DFT results

crystal & symmetry & functional & calculated smallest direct band-gap energy E_g,dir [eV] & calculated band gap with SOC [eV] & volumetric mass density [g/cm3] & signed distance to the hull of all other phases (positive above) [meV per atom] \\
\hline
Mg2HgS3 & Fdd2 & r²SCANh & 2.79 & 2.78 & 4.06 & 32 \\